Simulation summary

With r2SCAN, we obtain for Zn17Zr18N36 (space group P3m1) a ΔHf of -1.08 eV per atom.
Calculations on GaAl3O6 (space group Pc) with r2SCAN yield a ΔHf of -2.99 eV per atom.
With r2SCAN+rVV10, we obtain for Rb2SrTaO3N (space group Pc) a ΔHf of -2.19 eV per atom.
With r2SCAN, we obtain for Ni3Cr2Te4 (space group P4_2/m) a ΔHf of -0.17 eV per atom.
With r2SCAN, we obtain for Na2Hf5Sn2B8 (space group P-3m1) a ΔHf of -0.79 eV per atom.
With r2SCAN, we obtain for Ag2GaAlO4 (space group P-3m1) a ΔHf of -1.79 eV per atom.
With r2SCAN, we obtain for Li4Mo4N7 (space group R3m) a ΔHf of -0.64 eV per atom.
Calculations on PdAs2 (space group Pnnm) with r2SCAN+rVV10 yield a ΔHf of -0.33 eV per atom.
Calculations on LiScRuTe (space group F-43m) with r2SCAN yield a ΔHf of -0.61 eV per atom.
With r2SCAN, we obtain for Ti3CuC2 MAX phase a ΔHf of -0.67 eV per atom.
With r2SCAN, we obtain for Pt6Pb2Si (space group P-62m) a ΔHf of -0.23 eV per atom.
With r2SCANh, we obtain for TlAg16Al15Se24S8 (space group P1) a ΔHf of -0.79 eV per atom.
Calculations on La3Cu3Bi4 (space group I-43d) with r2SCANh yield a ΔHf of -0.83 eV per atom.
With r2SCAN+U, we obtain for FeReO5 (space group P4/n) a ΔHf of -1.70 eV per atom.
Calculations on Mg2Sn3O8 (space group P4_332) with r2SCAN yield a ΔHf of -2.16 eV per atom.
Calculations on MgZnO2 (space group Pna2_1) with r2SCAN yield a ΔHf of -2.27 eV per atom.